interstitial F hopping along the (101) twin boundary in MnP-type NiSi
functional: r²SCAN
remark: not checked against measurements; some host atoms leave their sites in the lowest form
segregation energy from the same defect in bulk NiSi (negative if bound): -2.46 eV